Computed values

Re3UO12 (Im-3m) | PBEsol+U | calculated energy gap 0.00 eV
LaO (lanthanum monoxide), (110) surface slab, about 10 Å thick | HISS | calculated energy gap 0.00 eV